Calculated properties

- Br5CaTi (No. 15): PBEsol (remark: without LO-TO splitting) highest zone-center phonon 259 cm-1
- K2Sb2Se3Te (No. 1): PET-OMat-S+D3(BJ) (machine-learned potential) (remark: without LO-TO splitting) highest zone-center phonon 210 cm-1
- GaRh6Ta (No. 123): PET-OMat-S (machine-learned potential) (remark: without LO-TO splitting) highest zone-center phonon 222 cm-1
- Ag3GaSr4 (No. 25): PBEsol (remark: without LO-TO splitting) highest zone-center phonon 143 cm-1
- CoCuRh4Ru2 (No. 21): MACE-MPA-0 (machine-learned potential) (remark: without LO-TO splitting) highest zone-center phonon 220 cm-1
- K2O8IBr (I-4m2): MACE-MPA-0+D3(BJ) (machine-learned potential) (remark: without LO-TO splitting) highest zone-center phonon 838 cm-1
- CoGaPtU2 (No. 26): PET-OMat-S (machine-learned potential) (remark: without LO-TO splitting) highest zone-center phonon 242 cm-1
- InNi5 (P-62m): SevenNet-0 (machine-learned potential) (remark: without LO-TO splitting) highest zone-center phonon 275 cm-1